{"formula": "bare Al(111)", "case": "surface Al atom (bonded to 3 Al, and to 3 F of the adsorbate; 1.2 Å above the adsorbate-free surface's top heavy atom) beside the adsorbed product of the step WF5* → WF4* + F* (earlier: WF6 dissociates at its bond to F), coverage 0.91 per nm²", "xc": "r2SCAN+rVV10", "remark": "not fully relaxed in its magnetic state; may be in another magnetic state; the product may have lower forms", "minimum Al–Al bond length [Å]": 2.76, "largest bond length d(Al–Al) [Å]": 2.91, "closest Al–F contact distance to the adsorbate [Å]": 1.79, "max. Al-F bond length (substrate-adsorbate) [Å]": 1.82}